Computed values

* Sc3RhAg2 in Cmmm: DFT-r2SCAN plasma frequency 4.71 eV, root-mean-square Fermi velocity 4.90 ×10⁵ m/s, interconnect figure of merit ρλ 11.4 ×10⁻¹⁶ Ω m², smallest principal plasma frequency 4.44 eV, maximum Drude plasma frequency 4.88 eV, electrical resistivity times electron mean free path (ρ·λ) for transport along the best axis 10.4 ×10⁻¹⁶ Ω m²
* MnPdPtIn in I-4m2: DFT-r2SCAN plasma frequency 4.55 eV, root-mean-square Fermi velocity 5.89 ×10⁵ m/s, interconnect figure of merit ρλ 15.3 ×10⁻¹⁶ Ω m², smallest principal plasma frequency 3.43 eV, maximum Drude plasma frequency 5.01 eV, electrical resistivity times electron mean free path (ρ·λ) for transport along the best axis 13.3 ×10⁻¹⁶ Ω m²
* Ce3Cr2N6 in I4/mmm: DFT-r2SCAN plasma frequency 1.37 eV, root-mean-square Fermi velocity 1.17 ×10⁵ m/s, interconnect figure of merit ρλ 35.1 ×10⁻¹⁶ Ω m², smallest principal plasma frequency 0.48 eV, maximum Drude plasma frequency 1.64 eV, electrical resistivity times electron mean free path (ρ·λ) for transport along the best axis 24.5 ×10⁻¹⁶ Ω m²
* Sr4Ag2Zn in R-3m: DFT-r2SCAN plasma frequency 3.20 eV, root-mean-square Fermi velocity 4.05 ×10⁵ m/s, interconnect figure of merit ρλ 21.1 ×10⁻¹⁶ Ω m², smallest principal plasma frequency 3.20 eV, maximum Drude plasma frequency 3.21 eV, electrical resistivity times electron mean free path (ρ·λ) for transport along the best axis 20.7 ×10⁻¹⁶ Ω m²
* Hf4CuN2 in Cmcm: DFT-r2SCAN plasma frequency 3.42 eV, root-mean-square Fermi velocity 4.33 ×10⁵ m/s, interconnect figure of merit ρλ 19.1 ×10⁻¹⁶ Ω m², smallest principal plasma frequency 2.71 eV, maximum Drude plasma frequency 4.10 eV, electrical resistivity times electron mean free path (ρ·λ) for transport along the best axis 13.4 ×10⁻¹⁶ Ω m²
* YNi2Si in P63/mmc: DFT-r2SCAN plasma frequency 5.30 eV, root-mean-square Fermi velocity 5.29 ×10⁵ m/s, interconnect figure of merit ρλ 10.4 ×10⁻¹⁶ Ω m², smallest principal plasma frequency 4.06 eV, maximum Drude plasma frequency 5.83 eV, electrical resistivity times electron mean free path (ρ·λ) for transport along the best axis 8.77 ×10⁻¹⁶ Ω m²
* Sr2PdCuGa4 in Amm2: DFT-r2SCAN plasma frequency 4.38 eV, root-mean-square Fermi velocity 6.17 ×10⁵ m/s, interconnect figure of merit ρλ 16.9 ×10⁻¹⁶ Ω m², smallest principal plasma frequency 3.71 eV, maximum Drude plasma frequency 4.93 eV, electrical resistivity times electron mean free path (ρ·λ) for transport along the best axis 14.0 ×10⁻¹⁶ Ω m²
* Ca2IrAl3 in R-3m: DFT-r2SCAN plasma frequency 4.50 eV, root-mean-square Fermi velocity 5.77 ×10⁵ m/s, interconnect figure of merit ρλ 15.2 ×10⁻¹⁶ Ω m², smallest principal plasma frequency 4.15 eV, maximum Drude plasma frequency 5.13 eV, electrical resistivity times electron mean free path (ρ·λ) for transport along the best axis 12.2 ×10⁻¹⁶ Ω m²
* Nb2Ru3Ga in Cmmm: DFT-r2SCAN plasma frequency 3.47 eV, root-mean-square Fermi velocity 3.29 ×10⁵ m/s, interconnect figure of merit ρλ 15.2 ×10⁻¹⁶ Ω m², smallest principal plasma frequency 1.72 eV, maximum Drude plasma frequency 4.51 eV, electrical resistivity times electron mean free path (ρ·λ) for transport along the best axis 9.12 ×10⁻¹⁶ Ω m²
* Y2Pt2Ga in C2/c: DFT-r2SCAN plasma frequency 3.07 eV, root-mean-square Fermi velocity 3.63 ×10⁵ m/s, interconnect figure of merit ρλ 20.5 ×10⁻¹⁶ Ω m², smallest principal plasma frequency 2.48 eV, maximum Drude plasma frequency 3.62 eV, electrical resistivity times electron mean free path (ρ·λ) for transport along the best axis 15.6 ×10⁻¹⁶ Ω m²
* Mo2AlC MAX phase in P6_3/mmc: DFT-r2SCAN plasma frequency 5.00 eV, root-mean-square Fermi velocity 5.42 ×10⁵ m/s, interconnect figure of merit ρλ 11.1 ×10⁻¹⁶ Ω m², smallest principal plasma frequency 3.35 eV, maximum Drude plasma frequency 5.64 eV, electrical resistivity times electron mean free path (ρ·λ) for transport along the best axis 8.95 ×10⁻¹⁶ Ω m²
* ZrZn11Al in C2/m: DFT-r2SCAN plasma frequency 4.72 eV, root-mean-square Fermi velocity 7.18 ×10⁵ m/s, interconnect figure of merit ρλ 18.6 ×10⁻¹⁶ Ω m², smallest principal plasma frequency 4.44 eV, maximum Drude plasma frequency 5.12 eV, electrical resistivity times electron mean free path (ρ·λ) for transport along the best axis 15.6 ×10⁻¹⁶ Ω m²